LDA gives the (010) face of orthorhombic GaAl2P3 (#36) (10.0 Å thick film) an electron affinity of 3.79 eV.
PBEsol gives the (001) surface of CaYAgS3 (P21/m) (8.8 Å film) an ionization potential of 5.14 eV.
r2SCAN predicts that neutral zirconium on the hafnium site (ZrHf) in hexagonal Hf2Zr3Sb3 (#193) (periodic cell with 32 atoms) has a density of states within about 0.4 eV of the Fermi level of 0.789 states/eV per atom.
HSE06 predicts that the (010) face of monoclinic La3Ni4Si2 (#12) (6.0 Å thick film) (remark: doubtful: it includes the strain energy of another functional's geometry) has a surface energy of 1.37 J/m2.
PBEsol gives the (010) face of orthorhombic RbH2OF (#62) (8.3 Å thick film) a surface energy of 0.24 J/m2.
PBEsol gives the (11-20) face of trigonal Mg7Pd2Ag (#156) (6.9 Å thick film) (remark: doubtful: the cell's symmetry or starting geometry may have kept it from a lower structure) a density of states within about 0.2 eV of the Fermi level of 0.502 states/eV per atom.
HSE12s+SOC predicts that the (110) surface of CrB-type YGe (Cmcm) (3.9 Å film) has a density of states within about 0.2 eV of the Fermi level of 0.904 states/eV per atom.
rev-vdW-DF2 predicts that tetragonal LaTa2Ru3 (#123) has a density of states within about 0.4 eV of the Fermi level of 0.608 states/eV per atom.
PBEsol predicts that triclinic CsRbLi2SiO4 (#2) has a volume of 14.7 Å³/atom.
optB88-vdW predicts that the (010) face of orthorhombic ordered W0.6Mo0.4 (#69) (8.9 Å thick film) (remark: doubtful) has a density of states within about 0.2 eV of the Fermi level of 0.859 states/eV per atom.
MS0 gives neutral platinum on the palladium site (PtPd) (site 3 of 5) in tetragonal PtPd12Bi3 (#123) (32-atom cell, μi = μi(pure element)) (remark: doubtful: it includes the strain energy of another functional's geometry) a formation energy of 0.41 eV.
vdW-DF2 predicts that cadmium incorporated on the indium sublattice (CdIn) (site 1 of 2) in orthorhombic ordered In0.5Ga0.5As (#25) (1/6 substitution) has a computed gap between filled and empty levels of 0.000 eV.
r²SCAN+D3(BJ) gives a two-dimensional crystal of orthorhombic CaSn2S5 (#59) (1L nanosheet) a cleavage energy of 0.25 J/m2.
PBEsol+DMFT gives the (11-20) surface of MnSb2O6 (P-31m) (5.2 Å film) (remark: doubtful: the cell's symmetry or starting geometry may have kept it from a lower structure) a largest lasting moment of a d shell in the paramagnet of 3.001 μB and a largest instantaneous moment of a d shell of 3.233 μB.
r²SCAN+D4+SOC predicts that a neutral selenium vacancy defect (VSe) in tetragonal K2Li2SeTe (#99) (48-atom cell, μi = μi(pure element)) (remark: doubtful: it includes the strain energy of another functional's geometry) has a formation energy of 4.98 eV.
PBEsol predicts that the (010) face of monoclinic Ba2GeO2Te2 (#11) (9.6 Å thick film) has an ionization potential of 4.92 eV.
HSE12s gives a neutral Nb-on-Ti antisite in TiNbMo2 (F-43m) (32-atom cell) a density of states within about 0.4 eV of the Fermi level of 0.894 states/eV per atom.
PBEsol gives a neutral barium vacancy defect (VBa) (site 1 of 2) in hexagonal Ba3ZrRu2O9 (#194) (30-atom cell, μi = μi(pure element)) a formation energy of 5.97 eV.
MACE-MPA-0 (machine-learned potential) predicts that the (010) face of orthorhombic Ge3O4 (#55) (20.9 Å thick film) has a surface energy of 0.28 J/m2.
HSE06 gives the (100) face of monoclinic Co2Ge3O8 (#12) (9.5 Å thick film) a magnetic moment of 0.46 μB/atom.
HSE06 predicts that the (10-10) face of hexagonal CsMnBr3 (#194) (13.1 Å thick film) (remark: not the ground state) has a largest spin moment on one atom of 4.650 μB.
HSE06 predicts that a neutral copper vacancy defect (VCu) in tetragonal HfTiNi2Cu2Ga2 (#115) (periodic cell with 32 atoms) has a density of states within about 0.4 eV of the Fermi level of 0.337 states/eV per atom.
r2SCAN predicts that the (110) surface of Mg5AgIn4 (P4/mmm) (6.9 Å film) has a density of states within about 0.2 eV of the Fermi level of 0.509 states/eV per atom.
BEEF-vdW predicts that trigonal Cu3O (#162) has a computed band gap of 0.00 eV.
LDA gives Sb substituting for S (site 1 of 6) in NbWMoS6 (P3m1) (1 in 24) a density of states within about 0.4 eV of the Fermi level of 0.240 states/eV per atom.
PBEsol predicts that the (11-20) face of hexagonal CeAgGe (#186) (4.5 Å thick film) has a largest spin moment on one atom of 0.746 μB.
OFR2 gives a neutral Sc-on-In antisite (13-fold site) in SrSc2In3 (P4/mmm) (24-atom cell, from the pure elements) (remark: doubtful: it includes the strain energy of another functional's geometry) a formation energy of 1.40 eV.
r2SCAN predicts that arsenic incorporated on the tellurium sublattice (AsTe) in a sheet of WSTe (1/12 substitution) (remark: doubtful) has a work function of 5.31 eV.
r²SCAN+rVV10 predicts that a neutral antimony vacancy defect (VSb) in tetragonal Ba2Zn2AsSbF2 (#99) (32-atom cell, μi = μi(pure element)) has a formation energy of 2.41 eV.
PBEsol gives the (010) face of orthorhombic PdIrTe3 (#36) (10.4 Å thick film) a surface energy of 0.69 J/m2.
PBEsol gives monoclinic Lu4Te3SO3 (#5) a formation energy of -2.28 eV/atom.
PET-OMat-S (machine-learned potential) gives monoclinic Cd5SSeTe3 (#8) a bulk modulus of 39 GPa.